Computed values

crystal	space group	system	theory	remark	result
hexagonal MoSi₂(101̄1) surface reaction Si₃H₈(ad) + F(ad) → SiH₃SiH₂SiH₂(ad) + HF(ad) (Si termination)	-	-	RPBE//rev-vdW-DF2	not checked against measurements; a bond is so stretched that an adsorbate may be little more than its pieces	reaction energy (each species adsorbed separately) 0.50 eV
amorphous oxide of In and Ga in the atomic ratio 1:5	-	O atom (bonded to 3 Ga at 1.85 to 1.90 Å) (the highest in coupling of 3 such), melt-quench model no. 7, without defects	HSE06 on r²SCAN geometries	such values missed their lab check; a learned potential made the glass	quadrupole coupling C_Q of ¹⁷O 6.39 MHz
diamond-cubic germanium	Fd3̄m	Hg substitutional, at the measured lattice, charge -1, spin 1/2, about Cs symmetry, nucleus: Ge with 4 Ge at 2.43 to 2.46 Å, 6.26 Å from the atom with the most spin	r²SCAN on HSE06 geometries	probably depends on the cell's size; sensitive to the k-mesh; the isotropic part lacks core polarization	isotropic ⁷³Ge hyperfine coupling a -3.28 MHz; axial ⁷³Ge hyperfine coupling b (A∥ = a + 2b) -1.07 MHz
Ru(Me-amd)2(CO)2 adsorbed on Ru(10-15) precovered with 23.6 B per nm²	-	1.69 nm² cell, Me-amd: N,N'-dimethylacetamidinate	rev-vdW-DF2	this method missed its lab check on clean surfaces; an adsorbed state may be short-lived; the search may have missed a lower arrangement of the layer; the clean surface was searched harder than the layer; it binds differently on the clean surface	change in adsorption energy from the clean surface (positive if weaker) 2.15 eV
NH₂/NH-terminated β-Si₃N₄(0001) (6.0 NH₂ nm⁻², 6.0 NH nm⁻²)	-	band of the bend of NH bonded to two Si (the lower in wavenumber of 2 such; one mode per cell) at the reacting site before the step N-H* + SiMe3Cl → N-SiMe2Cl* + CH4, slab model with a cell area of 1.5 nm²	PBEsol	not checked against measurements; less sure, as it couples to atoms that were held	infrared intensity (per cell, field normal to the surface) 14 km/mol
bare wurtzite ZnO(10-10)	-	ordered monolayer of the phosphonic acid C12H11O3P (R-PO(OH)2 → RPO3H* + H*, R = biphenyl-4-yl, H* on a surface anion)	rev-vdW-DF2	not checked against measurements; a small difference, which magnifies errors; at one density or more, protons moved, so the layer isn't quite the equation's product	reaction energy per added molecule (on going from 2.39 to 2.98 per nm², negative if favourable) -3.8 eV; reaction energy per added molecule (on going from 2.98 to 3.98 per nm², negative if favourable) -2.9 eV
reaction AlH2(EtCp)* → AlH2* + (EtCp)* on Al-terminated Ni2Al3(10-11)	-	-	optB88-vdW//rev-vdW-DF2	this method puts whole depositions too far uphill; an adsorbate's ring lies on the surface, and has nearly left its metal	reaction energy (each species adsorbed separately) -0.56 eV
anatase TiO2	I41/amd	N on O's site, net spin 1 μB at charge +4 and 2 μB at charge +3, in a metastable form at charge +4	HISS	it has rearranged away from the named sites; one charge is never the lowest (negative U); from an extrapolated curve; such values missed their lab check	relaxation energy (charge +3, from the geometry of charge +4) 4.49 eV
hafnium dioxide	P2₁/c	(1̄11) cleavage through a layer of interstitial H, baddeleyite (monoclinic), a < b < c, β = 100°, 4.57 H/nm² (2 per primitive surface cell), charge-neutral cell, cleaved between planes 0.67 Å apart, O-terminated on both faces	r2SCAN	on a k-mesh that may miss the band edges	theoretical band gap (at a rigid opening of 0.25 Å) 4.40 eV; theoretical band gap (at a rigid opening of 0.39 Å) 4.26 eV; theoretical band gap (at a rigid opening of 0.45 Å) 4.21 eV; theoretical band gap (at a rigid opening of 0.65 Å) 4.04 eV; theoretical band gap (at a rigid opening of 0.9 Å) 3.88 eV; theoretical band gap (at a rigid opening of 1.4 Å) 3.66 eV
clean (001) facet of m-ZrO₂	-	etch step CHF3(g) → CF2 (near the surface, with no covalent bond to it) + F (on 2 Zr) + H (on 1 O) (CHF3 breaking its C-F bond), in-plane supercell area: 1.07 nm2	transition-state theory on RPBE//r²SCAN+rVV10	not checked against measurements; other bonds change too; the surface is metastable, as it has a lower form	log10 of the rate of crossing the barrier in s⁻¹ (from the gas at 1 Torr, per free site, 25 °C) -13.9; log10 of the rate of crossing the barrier in s⁻¹ (from the gas at 1 Torr, per free site, 250 °C) -7.2; log10 of the rate of crossing the barrier in s⁻¹ (from the gas at 1 Torr, per free site, 600 °C) -3.4
InGaZnO₄ in the R3m structure with 11.1% La occupancy of the Zn positions (dopant density 1.4×10²¹ cm⁻³)	-	host crystal with unmixed Ga and Zn layers at its undoped r2SCAN lattice constants, regularly spaced neutral dopants, without spin-orbit effects	r2SCAN	not checked against measurements	Fermi level above the conduction band edge 1.297 eV
gaseous SiCl(OH)	-	name: chloro(hydroxo)silicon	binary-encounter-Bethe (BEB) theory on G0W0 levels//ωB97X-D3(BJ)	this method missed its lab check	peak total electron-impact ionization cross section 8.51 Å²
interstitial-type O defect near the boundary of non-crystalline HfO₂ on non-crystalline InGa₃Zn₂O₈	-	0.0 Å into the amorphous HfO2 from interface 2, bonded to 2 O at charge +2, bonded to 2 Hf + 1 In + 1 Zn at charge -2, Fermi level at the VBM of amorphous InGa3Zn2O8, against O2 molecules	HISS	one site in one model; includes a wider rearrangement of the stack; the defect moves or rebonds away from this site; not converged with the cell's size; not checked against measurements	formation energy (charge -1) 3.03 eV; formation energy (charge -2) 5.10 eV
interstitial O near the interface of Hf₀.₅Zr₀.₅O₂/SiO₂ on Si(001)	-	0.1 Å into the Si from interface 4, the lower (001) face of Si against SiO2, bonded to 2 Si at charge 0, bonded to 2 Si at charge -2, Fermi level at the VBM of Si, against O2 molecules	r2SCAN	one site in one model; the defect moves or rebonds away from this site; not checked against measurements	formation energy (charge 0) -4.38 eV
antiferrodistortive strontium titanium oxide	-	Tc-on-Ti substitution, charge +2, spin 1/2, about C1 symmetry, nucleus: O with 1 Tc at 1.88 Å, 1 Ti at 2.10 Å and 2 Sr at 2.75 to 2.76 Å, 1.88 Å from the atom with the most spin	HSE06	some of the distortion may be the host's own	principal ¹⁷O hyperfine value (smallest in size) 9.45 MHz; principal ¹⁷O hyperfine value (middle in size) 10.8 MHz; principal ¹⁷O hyperfine value (largest in size) -37.8 MHz; core-polarization part of the isotropic ¹⁷O hyperfine coupling 12.2 MHz
clean Cu₂O(111)	-	surface Cu atom (bonded to O; 2.8 Å below the adsorbate-free surface's top heavy atom; one of 4 alike) beside reacted AlMe2Cl (split into CH3AlCl (on Cu and O) and CH3O (with O from the slab, with no bond to the surface)), adsorbate coverage of 0.81 per nm²	PBEsol ΔSCF on r²SCAN+rVV10 geometries	its lab check passed, but had no case like this; another termination may be more stable; the surface is metastable, as it has a lower form; other products may be lower; less sure for a transition metal in a compound	core-level Cu 2p3/2 binding-energy shift (relative to the substrate's own line) 0.15 eV